DFT results

A two-dimensional structure of C$_{3}$NH$_{5}$Br was studied in r2SCAN, where its conduction band minimum below the vacuum level equals 2.56 eV.